First-principles data

the reaction MoOI* → MoI* + O* on Mo(110) by harmonic transition-state theory on rev-vdW-DF2 (remark: this method missed its lab check on barriers) → log10 of the forward rate coefficient in s⁻¹ at 200 °C 8.4, log10 of the forward rate coefficient in s⁻¹ at 300 °C 9.1, log10 of the forward rate coefficient in s⁻¹ at 400 °C 9.6, log10 of the reverse reaction rate per site in s⁻¹ at unit coverages and 300 °C 7.8
O elimination from cyclo[C(CH$_2$CH$_3$)(O)CHCHCHCH]* to give (EtCp)* + O* on Ru(0001) by harmonic transition-state theory on r²SCAN+rVV10//rev-vdW-DF2 (remark: the same calculation in rev-vdW-DF2 missed its lab check on barriers) → log10 of the forward rate coefficient in s⁻¹ at 200 °C 11.8, log10 of the forward rate coefficient in s⁻¹ at 300 °C 12.0, log10 of the forward rate coefficient in s⁻¹ at 400 °C 12.2, log10 of the reverse reaction rate per site in s⁻¹ at unit coverages and 300 °C -3.3